Crystal	Symmetry	System	Theory	Remark	Result
Nb3Al5	P4/mmm	lead atom occupying an aluminum lattice site (Pb_Al) (next to 6 Al and 6 Nb), substitution level 1/20	PET-OMat-S (machine-learned potential)	-	ΔE_sub 2.07 eV
MgO2	Pa-3	titanium atom occupying a magnesium lattice site (Ti_Mg), substitution level 1/16	DFT-PBEsol	-	total spin moment per cell 2 μB; largest atomic spin magnetic moment 0.621 μB
HfTiS2Se2	P2/m	antimony atom occupying a titanium lattice site (Sb_Ti), substitution level 1/4	r²SCAN+D3(BJ)	-	ΔE_sub 3.89 eV
Lu2Te3	Fddd	neutral lutetium vacancy defect (Vac_Lu) (site 1 of 2), calculated in a cell of 40 atoms	DFT-HSE06	-	computed widest band gap in the vicinity of the Fermi level 1.239 eV; computed energy separation between the highest filled and lowest empty states 0.000 eV
Hf5Zn3	P4/mmm	neutral zinc vacancy defect (Vac_Zn) (8-fold site), 32-atom supercell, Hf-rich conditions	MS-B86bl	doubtful: it includes the strain energy of another functional's geometry	energy of formation 1.12 eV
RuRhPt6	P4/mmm	neutral carbon at an interstitial site (C_i), calculated in a cell of 32 atoms	TM	-	density of states within about 0.4 eV of the Fermi energy 1.372 states/eV per atom
Pb7Se4Te3	Cm	P substituting for Se (site 2 of 4), 1 in 12	SevenNet-0 (machine-learned potential)	-	ΔE_sub 1.45 eV
Pt3NiCuAl3	R3	lithium atom occupying a nickel lattice site (Li_Ni), substitution level 1/4	SevenNet-l3i5 (machine-learned potential)	-	ΔE_sub -0.05 eV
Mn4SnO8	C2/m	-	SCAN	not the ground state	largest atomic spin magnetic moment 3.731 μB
TiPdAu2	Pmmn	(100) surface plane, film 9.4 angstroms in thickness	DFT-r2SCAN	-	mean nearest-neighbour distance 2.678 Å; vertical distance between the film's topmost and bottommost nuclei 7.233 Å; minimum interatomic distance 2.608 Å
Zn2VO4	Imma	aluminum atom occupying a zinc lattice site (Al_Zn) (6-fold site), substitution level 1/8	DFT-HSE06	-	ΔE_sub -3.79 eV
TaW2S4Se2	-	antimony atom occupying a tantalum lattice site (Sb_Ta) in a sheet, substitution level 1/5	DFT-PBEsol	doubtful	vacuum work function 5.19 eV